Within DFT (r2SCAN), the (20-25) Hf2W3Ru surface [R-3m] is found to have a surface energy per unit area of 3.15 J/m2.
Within r2SCAN+rVV10, the (111) ScIn22MoSe30S6 surface [Cm] (remark: perhaps lowered by a distortion) is found to have a surface energy per unit area of 0.50 J/m2.
Within DFT (r2SCAN), the (10-10) surface of WReBe3Si [P63mc] is found to have a surface energy per unit area of 2.05 J/m2.
Within DFT (r2SCAN), the (210) KBiO3 surface [Fd-3m] (remark: may be polar) is found to have a surface energy per unit area of 0.73 J/m2.
Within DFT (r2SCAN), the (103) NbP surface [I4_1md] is found to have a surface energy per unit area of 2.30 J/m2.
Within DFT (r2SCAN), the (201) Cs3Zn3BiP2 surface [Cmcm] is found to have a surface energy per unit area of 0.30 J/m2.
the (312) Sc2ZrWOs4 surface [P4/mmm] was studied in DFT (r2SCAN), where its surface energy per unit area equals 2.88 J/m2.
the (100) CaTbGaTe4 surface [Pnma] was studied in r2SCAN+rVV10, where its surface energy per unit area equals 0.48 J/m2.